| compound | space group | method | bulk modulus [GPa] |
|---|---|---|---|
| Rb2Zn3O4 | No. 15 | r2SCAN | 64 |
| Ir19Al18Si24 | No. 139 | r2SCAN | 182 |
| Nb6PdAu | No. 200 | r2SCAN | 194 |
| LiCuCdGeS4 | No. 82 | r2SCAN | 57 |
| Mg3Pt5Be | No. 189 | r2SCAN | 156 |
| magnesium nitride chloride (Mg2NCl) | No. 166 | r2SCAN | 89 |
| Lu2Ni2O7 | No. 227 | r2SCAN+U | 219 |
| B5C2N5 | No. 8 | r2SCAN | 132 |
| K16Mo7O29 | Pm | r2SCAN | 24 |
| LiPrSiO4 | No. 82 | r2SCAN | 122 |
| CsIr2As2 | No. 139 | r2SCAN | 60 |
| Sc12V8C19 | R-3m | r2SCAN | 190 |
| ScCu4P2 | P42/mnm | r2SCAN | 141 |
| SrCaNi4 | No. 216 | r2SCAN | 90 |
| ZnAl3GeN5 | No. 4 | r2SCAN | 202 |
| HgSnAs2 | I-42d | r2SCAN+rVV10 | 58 |